DFT results

Q: What does LAK give for a freestanding sheet of WSTe?
A: The conduction band minimum below the vacuum level is 3.54 eV.

Q: What does HISS give for In-site Ni (NiIn) in Nb3In in Pm-3n, no. 223 (1 in 8)?
A: The electronic DOS in a window of about ±0.4 eV centered on the Fermi energy is 0.892 states/eV per atom.

Task: estimate the PET-OMat-S (machine-learned potential) result for the (100) TiTa2Nb2 surface in C2/m, no. 12 (20.0 Å film).
Answer: surface energy 2.45 J m-2

Q: What does PET-MAD-S 1.6 (machine-learned potential) give for HfTa2Si2 in P4/mbm, no. 127?
A: The V/N is 16.2 Å^3/atom.

Task: estimate the r2SCAN meta-GGA result for Al-site Pd (PdAl) in RuAl2 in I4/mmm, no. 139 (1 in 18).
Answer: computed E_LUMO − E_HOMO 0.000 eV

Task: estimate the r2SCAN meta-GGA result for ScZrRuCo in F-43m, no. 216.
Answer: ΔE_f -0.49 eV per atom

Task: estimate the rev-vdW-DF2 result for a (100) surface slab of La2Pd2Ge (about 11 Å thick (on the ordered crystal's own axes), with Y for the outermost La).
Answer: work function φ 3.45 eV

Task: estimate the SOGGA11 result for Ge15C in P1, no. 1.
Answer: electronic DOS in a window of about ±0.4 eV centered on the Fermi energy 0.096 states/eV per atom

Task: estimate the PET-MAD-S 1.6 (machine-learned potential) result for the (110) TaNbSi surface in Fmmm, no. 69 (8.8 Å film).
Answer: surface energy 2.71 J m-2

Task: estimate the HSE06 hybrid DFT result for Zr4GaGeC2 in P-6m2, no. 187.
Answer: electronic DOS in a window of about ±0.4 eV centered on the Fermi energy 0.273 states/eV per atom

Task: estimate the GGA-PBEsol result for MgCu2SiS2Se2 in Fmm2.
Answer: softest optical mode frequency at q = 0 (negative if unstable) 59.56 cm^-1

Task: estimate the r2SCAN meta-GGA result for Zr-site Hf (HfZr) in ScZrCoZn in F-43m, no. 216 (12.5% Hf).
Answer: unit-cell parameter a 6.516 Å, average distance from the impurity site to the 8 nearest atoms 2.802 Å and relative change in volume per atom 2.714 %